Task: estimate the the learned potential PET-MAD (on structures that it relaxed and DFT didn't) result for GaAlO3 [R-3] (ion: Cu, by: interstitial).
Answer: migration energy of interstitial copper from a machine-learned potential 1.92 eV and 3D migration barrier of interstitial Cu (machine-learning potential) 1.92 eV

Task: estimate the r²SCAN result for the (100) surface of BaLaNi2C4 [Amm2] (no spin).
Answer: surface energy γ 0.84 J m⁻²

Task: estimate the VASP (PBEsol with hybrid band edges) result for CuI grown at 300 °C (anion share 0.85) with Zn at a doping level of 10^15 cm⁻³.
Answer: common logarithm of the number of holes per cubic centimeter 19.13, thermal ionisation energy of the acceptor 0.150 eV and decimal logarithm of the compensation charge density in cm⁻³ 17.55

Task: estimate the r²SCAN result for Ba3W2O9 [R-3c, no. 167].
Answer: density 7.36 g/cm^3, energy relative to competing phases 0 meV per atom and atomisation energy per atom 6.32 eV atom⁻¹

Task: estimate the GGA-PBE result for BaPd2 [P6/mmm, no. 191].
Answer: magnetic moment per atom 0.00 Bohr magnetons per atom

Q: What does r2SCAN+rVV10 give for CuBeBr3 [C222, no. 21]?
A: The cell volume per atom is 23.2 Å³/atom.

Q: What does r²SCAN give for a (0001) slab of Zr5CuSb3 [P6_3/mcm, no. 193]?
A: The surface energy γ is 1.48 J m⁻².

Task: estimate the r2SCAN+rVV10 result for Rb2SnCl6 [Fm-3m, no. 225].
Answer: density 3.32 g/cm^3, energy relative to competing phases -162 meV per atom and atomisation energy per atom 3.28 eV atom⁻¹

Task: estimate the HSE06, with the vacuum from r2SCAN+rVV10 result for a (001) slab of Ag2MgF4 [I4/mmm, no. 139].
Answer: ionisation energy calculated with HSE06 7.65 eV and HSE06 electron affinity 4.23 eV

Task: estimate the GGA-PBE result for a (100) slab of L10 PtHg.
Answer: surface energy γ 0.71 J m⁻²

Task: estimate the r2SCAN+rVV10 result for a (001) slab of Na3TaCl2F6 [P2_1, no. 4].
Answer: surface energy γ 0.11 J m⁻²

Q: What does HSE (33% exact exchange) defect energies in mass action give for GaAs incorporating 50% GaP and 10^17.1 beryllium atoms per cm³, grown at 480 °C with anion share 0.6 under a hydrogen pressure of 10^−3.5 bar and subsequently heat-treated at 350 °C (remark: an upper limit)?
A: The decimal logarithm of the compensation charge density in cm⁻³ is 12.

Q: What does HSE give for KSnP [P6_3mc, no. 186]?
A: The calculated minimum direct energy gap is 1.53 eV.

Q: What does r²SCAN give for BaLa2Cu2O6 [I4/mmm, no. 139]?
A: The highest magnetic moment on any atom is 0.49 Bohr magnetons, the saturation magnetization is 0.00 T and the ferromagnetic stabilization energy relative to the lowest competing magnetic order is -69 meV per magnetic atom.

Q: What does r²SCAN give for LuRu2P2 [I4/mmm, no. 139]?
A: The cell volume per atom is 15.2 Å³/atom.

Task: estimate the r²SCAN result for Na3O(NO2) [P-421m].
Answer: density 2.33 g/cm^3, energy relative to competing phases 30 meV per atom and atomisation energy per atom 3.47 eV atom⁻¹
Experimentally, Na3O(NO2) (anti-perovskite type, Pm-3m) has a density of 2.2 g/cm³ (measured density).